1. gas-phase dissociative electron attachment e⁻ + nBu → nPr + CH2⁻, parent molecule: butyl radical: ωB97M-V//ωB97X-D3(BJ) (remark: not checked against measurements) E_th (thermochemical, 0 K) 3.55 eV
2. gallium(III) arsenide (GaAs), Ti_Ga, defects of charge +1 at 1 × 10²⁰ cm⁻³, no scattering by free electrons or holes: r2SCAN + T-matrix and Boltzmann transport (remark: this method missed its lab check on dopants that give free carriers; the defect's scattering is probably a little low) mean phonon scattering rate at 0.5 THz due solely to defect-induced IFC changes 0.050 ns⁻¹, mean phonon scattering rate at 1 THz due solely to defect-induced IFC changes 1.0 ns⁻¹, mean phonon scattering rate at 1.5 THz due solely to defect-induced IFC changes 7.9 ns⁻¹, mean phonon scattering rate at 2 THz due solely to defect-induced IFC changes 37 ns⁻¹, mean phonon scattering rate at 3 THz due solely to defect-induced IFC changes 36 ns⁻¹, mean phonon scattering rate at 4 THz due solely to defect-induced IFC changes 6.1 ns⁻¹